Computed values

According to r2SCAN, Pd in the Σ5 (001) twist grain boundary of FCC Cu (replacing Cu at the most compressed boundary site, coverage of one solute atom per 0.64 nm²) (remark: this method missed its lab check) has an energy of the segregated solute minus that of the solute on a substitutional site in bulk Cu of 0.05 eV.